Q: What does rev-vdW-DF2 give for Si2H6 adsorbed on Ru(0001) already carrying 5.9 O adatoms per square nanometre (1.02 nm² cell) (remark: this method missed its lab check on clean surfaces; an adsorbate has partly split; it may split as it lands)?
A: The adsorbate binding energy (negative = attractive) is -3.97 eV.

Q: What does rev-vdW-DF2 give for SiH2Cl2 surface species on a TaSi2(10-12) slab with silicon termination (remark: this method missed its lab check; some starts fell apart, so it may be short-lived)?
A: The adsorbate binding energy (negative = attractive) is -0.88 eV and the ΔE_f (vs. HCl(g), SiH4(g), H2(g)) is -2.47 eV.

Task: estimate the HSE06-D3//r²SCAN+rVV10 result for amorphous SiO2 bearing 4.1 OH per nm², with adsorbed COS (coverage 0.69 per nm², intact) (remark: the same calculation in r2SCAN+rVV10 missed its lab check; one small patch, and a learned potential made the glass; the surface is metastable, as it has a lower form).
Answer: electronic adsorption energy ΔE_ads, exothermic negative -0.53 eV

Task: estimate the rev-vdW-DF2//r²SCAN+rVV10 result for adsorbed SiH2I2 on Si(111):CH3 with every surface Si site bearing one CH3 (coverage 0.87 per nm², intact) (remark: not checked against measurements).
Answer: electronic adsorption energy ΔE_ads, exothermic negative -0.32 eV

Q: What does rev-vdW-DF2 give for atomic F adsorbed on Ir(111) precovered with 13.6 F per nm² (1.03 nm² cell) (remark: this method missed its lab check on clean surfaces)?
A: The adsorbate binding energy (negative = attractive) is -3.57 eV and the shift in adsorption energy vs. the clean surface (positive if weaker) is 0.07 eV.

Task: estimate the RPBE//rev-vdW-DF2 result for CH3NCH2 adsorbed on the Si/Ti termination of Ti5Si3(0001) (remark: the same calculation in rev-vdW-DF2 missed its lab check; its magnetic state may differ from rev-vdW-DF2's; the program warned about an electronic state).
Answer: adsorbate binding energy (negative = attractive) -1.59 eV and ΔE_f (vs. CH4(g), NH3(g), H2(g)) 1.73 eV

Q: What does rev-vdW-DF2 give for pyrrole adsorbed on bare NiAl(110) (coverage 1.08 per nm², intact) (remark: the same calculation in r2SCAN+rVV10 missed its lab check)?
A: The electronic adsorption energy ΔE_ads, exothermic negative is -0.59 eV.

Q: What does RPBE//rev-vdW-DF2 give for Mo(CO)6 adsorbed on Mo(110) precovered with 4.6 H per nm² (1.75 nm² cell) (remark: the same calculation in rev-vdW-DF2 missed its lab check on clean surfaces)?
A: The adsorbate binding energy (negative = attractive) is -2.11 eV and the shift in adsorption energy vs. the clean surface (positive if weaker) is -0.06 eV.

Task: estimate the RPBE-D3//r²SCAN+rVV10 result for SiH3(NMe2) adsorbed on amorphous HfO2 with 6.7 F per nm² (coverage 0.84 per nm², intact) (remark: not checked against measurements; one small patch, and a learned potential made the glass; the surface is metastable, as it has a lower form).
Answer: electronic adsorption energy ΔE_ads, exothermic negative -1.15 eV

Q: What does ωB97M-V//r²SCAN+rVV10 give for adsorbed H2 on a fluorinated monoclinic ZrO2 (-111) surface carrying 18.0 F atoms per nm² (coverage 0.75 per nm², intact) (remark: not checked against measurements; the surface is metastable, as it has a lower form)?
A: The electronic adsorption energy ΔE_ads, exothermic negative is -0.12 eV.

Task: estimate the rev-vdW-DF2 result for AlH3(N(CH3)3) adsorbed on Al-terminated θ-CuAl2(001) precovered with 1.1 acac per nm² (1.83 nm² cell, acac: acetylacetonate) (remark: this method missed its lab check on clean surfaces).
Answer: adsorbate binding energy (negative = attractive) -1.65 eV

Q: What does r²SCAN+rVV10 give for H2O on unpassivated NiO(100) (coverage 0.73 per nm², intact) (remark: not checked against measurements; no Hubbard U)?
A: The electronic adsorption energy ΔE_ads, exothermic negative is -0.74 eV.